CuPt-ordered GaAlAs2, (11-20) slab, t_film = 6.1 Å by GGA-PBE -> ionization potential (IP) 5.20 eV